Simulation summary

* an N vacancy near the interface of Al2O3 on GaN(0001), 4.1 Å into the GaN from interface 1, the Ga face, (0001), of GaN against Al2O3, total charge +2, reaction: H in the N vacancy → the vacancy + H on a nearby anion: r²SCAN + transition-state theory with a kT/h prefactor (remark: one path at one site in one model; the products have a lower arrangement; not checked against measurements) decadic logarithm of the ZPVE-corrected rate constant of the reverse reaction in s⁻¹ at 125 °C 3.3, decadic logarithm of the ZPVE-corrected rate constant of the reverse reaction in s⁻¹ at 400 °C 7.5
* quartz (SiO2) in P3_221, C-on-O substitution (CO), spin-polarized, total moment 1 μB at charge state +1 and 2 μB at charge state 0, not the lowest-energy structure but a metastable one at charge state +1: HISS (remark: one charge is never the lowest (negative U); such values missed their lab check) vertical luminescence energy for conduction-band electron capture, initial defect charge +1 5.66 eV, vertical optical ionization energy, electron to the conduction band, initial charge state 0 8.22 eV, vertical PL energy, valence band hole captured by the defect at q = 0 0.75 eV, vertical valence-band-to-defect transition energy, initial charge +1 3.32 eV
* Sr5Ti4O13 (Ruddlesden-Popper), (001) film at 0% biaxial strain, space group Ccce, the ideal Ruddlesden-Popper cell's axes a ≤ b: r²SCAN+rVV10 (remark: not checked against measurements; functionals disagree on whether it's polar) polarization P from ionic displacements and formal charges 0.0 μC cm⁻²
* gas-phase reaction BiH2(NEt2) → BiH3 + EtN=CHMe: CCSD(T)//PBE0-D3(BJ) (remark: not checked against measurements) reaction enthalpy change, ΔH_rxn (298 K) 43.4 kJ/mol